With r2SCAN+rVV10, we obtain for CuAl2(101) (I4/mcm)/NiCl2(0001) (R-3m) (remark: this method failed a lab check: work of separation) a work of separation W_sep of 0.28 J/m2.
With r2SCAN+rVV10 with HSE06 band edges, we obtain for ZrC(100) (Fm-3m) on MnSe(100) (Fm-3m) (remark: this method failed a lab check: a barrier's change between two metals on one substrate) a ΦBn of 1.76 eV and a ΦBp of 0.43 eV.
With r2SCAN+rVV10, we obtain for a Hf(0001)/ZrO2(210) (polar orthorhombic hafnia structure) stack an equilibrium interfacial distance d0 of 0.82 Å.
Calculations on a Ca(001)/LiF(001) (rock salt structure) stack with r2SCAN+rVV10 yield an equilibrium interfacial distance d0 of 2.63 Å.
With dielectric-dependent PBE0, we obtain for the interface between amorphous Be0.5Hf0.5O0.91N0.39 and MoS2 monolayer (remark: a learned potential made the glass; this method failed its lab check) a calculated insulator bandgap Eg of 4.783 eV.
With r2SCAN+rVV10 with HSE06 band edges, we obtain for F-43m ScAuSn(100) on R-3m NaRhO2(10-14) a valence band lineup (ScAuSn measured from NaRhO2) of 1.60 eV and a conduction band lineup (ScAuSn measured from NaRhO2) of -1.49 eV.
With r2SCAN with hybrid band edges, we obtain for amorphous Si0.5Y0.5O1.27N0.32 on GaN (remark: a learned potential made the glass; this method failed a lab check: barrier for electrons) a conduction band lineup (Si0.5Y0.5O1.27N0.32 measured from GaN) of 2.202 eV.
With r2SCAN+rVV10, we obtain for MoS2 monolayer in contact with graphite a work per unit area to rigidly separate the interface of 0.337 J/m2, a monolayer–substrate separation of 3.392 Å, a contact work function of 4.316 eV and a change in E_vac after adding the 2D layer of 0.271 eV.